Calculated properties

* tetragonal Be<sub>4</sub>CdTe<sub>5</sub> (I-4m2), (100) slab, film 6.1 angstroms in thickness: HISS+SOC ionization potential 5.40 eV
* tetragonal Cs<sub>2</sub>SnCl<sub>3</sub>Br (I4mm), (100) slab, film 11.0 angstroms in thickness: DFT (PBEsol) ionization potential 4.71 eV
* orthorhombic In<sub>4</sub>AlPSb<sub>4</sub> (Imm2), (010) slab, film 11.2 angstroms in thickness: HSE06 hybrid DFT ionization potential 4.83 eV
* hexagonal K<sub>2</sub>HfH<sub>6</sub> (P-62m), (10-10) slab, film 10.9 angstroms in thickness: DFT (PBEsol) ionization potential 3.98 eV
* Ag2InBS4 (I-4), (100) surface, 11.1 Å film: DFT (PBEsol) ionization potential 4.88 eV
* InGa2P2Sb (Cm), (010) surface, 8.2 Å film: HSE06 hybrid DFT ionization potential 5.49 eV
* laurionite-type SrHOI, (010) slab, film 6.3 angstroms in thickness: r2SCAN meta-GGA ionization potential 5.32 eV
* monoclinic SrGeN<sub>2</sub> (P2<sub>1</sub>/c), (001) slab, film 5.2 angstroms in thickness: HSE12s+SOC ionization potential 3.90 eV
* AgCuSnTe3 (P21/m), (010) surface, 4.3 Å film: DFT (PBEsol) ionization potential 4.61 eV
* TiVO4, (010) film, about 8 Å thick ({100} on the underlying tetragonal axes), with Se for the outermost O: HSE06 hybrid DFT ionization potential 6.18 eV
* hexagonal TeAsCl (P6<sub>3</sub>mc), nanosheet, layer count 2: DFT-LDA (remark: doubtful) ionization potential 7.17 eV
* γ-H<sub>4</sub>NBr (P4/nmm), nanosheet, 1 monolayer: HSE06+D3 ionization potential 7.92 eV
* Zn2HgBeS4 (R3m), (11-20) face, 3.8 Å film: vdW-DF2 ionization potential 6.52 eV
* rhombohedral Ta<sub>2</sub>RuNiSi<sub>2</sub> (R3m), (11-20) slab, film 4.1 angstroms in thickness: SCAN+rVV10 ionization potential 4.42 eV
* SrO2 (Immm), (100) surface, 18.9 Å film: r2SCAN meta-GGA ionization potential 3.44 eV
* strontium dithionate, Cl<sub>S</sub> in a sheet, with 12.5% chlorine: HSE06 hybrid DFT (remark: doubtful) ionization potential 6.96 eV
* monoclinic BaSF (C2/m), (100) slab, film 11.7 angstroms in thickness: HSE12s ionization potential 3.87 eV
* IrAsTe (P213), (001) surface, 6.2 Å film: HISS ionization potential 5.50 eV
* trigonal LiBaAlF<sub>6</sub> (P312), (11-20) slab, film 7.7 angstroms in thickness: vdW-DF-C09 ionization potential 7.47 eV
* La2S3 (C2/m), (010) surface, 12.6 Å film: DFT (PBEsol) ionization potential 4.98 eV
* Cd3Zn3S4Se2 (C2), (100) surface, 18.1 Å film: HSE12 ionization potential 6.72 eV
* cubic PbTe<sub>2</sub> (Pa-3), (001) slab, film 15.3 angstroms in thickness: r²SCAN+rVV10 ionization potential 4.45 eV
* Sr4SbTe2Cl (I4/mmm), (100) surface, 16.3 Å film: DFT (PBEsol) ionization potential 3.69 eV
* orthorhombic BaMgO<sub>2</sub> (Pnma), (001) slab, film 6.0 angstroms in thickness: DFT (PBEsol) ionization potential 4.85 eV
* α-magnesium dichloride, nanosheet, 1 monolayer: PBEsol+D3 ionization potential 8.19 eV
* tetragonal YScIn<sub>2</sub>N<sub>4</sub> (P4mm), (110) slab, film 7.0 angstroms in thickness: HSE06 hybrid DFT ionization potential 4.25 eV
* monoclinic MgGa<sub>2</sub>GeO<sub>6</sub> (C2/c), (110) slab, film 12.9 angstroms in thickness: HSEsol ionization potential 8.54 eV
* K2NiF4-type C2S (I4/mmm), (001) slab, film 5.8 angstroms in thickness: HISS ionization potential 5.41 eV
* rhombohedral Ca<sub>2</sub>LaBiO<sub>6</sub> (R-3), (11-20) slab, film 12.0 angstroms in thickness: HSE06 hybrid DFT ionization potential 6.53 eV
* Li2RbF3 (I4/mmm), (100) face, 5.8 Å film: MS-B86bl ionization potential 6.60 eV
* orthorhombic K<sub>2</sub>TlPO<sub>4</sub> (Imm2), (100) slab, film 5.7 angstroms in thickness: HSE06 hybrid DFT ionization potential 4.13 eV
* trigonal GaBP<sub>2</sub> (P3m1), (11-20) slab, film 3.5 angstroms in thickness: DFT (PBEsol) ionization potential 5.57 eV